Formula  Symmetry  Theory  Layer electron affinity [eV]  Layer thickness between outermost nuclei [Å]  Layer strain when freed [%]  Layer spacing in the crystal [Å]  Shortest contact between layers [Å]
tetragonal ILuO  No. 129  r2SCAN+rVV10  2.72  5.90  0.0  9.16  4.26